Calculated properties

| Compound | System | Functional | Remark | Closest bonding distance of adsorbate Cl to surface Ni [Å] |
|---|---|---|---|---|
| BCl3 on the bare (010) surface of orthorhombic NiSi (Pnma, b the shortest lattice parameter) | coverage 0.89 × 10¹⁴ cm⁻², molecular state | rev-vdW-DF2 | the thin slab distorts; the surface is metastable, as it has a lower form; at best metastable, as a reacted form is lower in r2SCAN+rVV10 | 2.38 |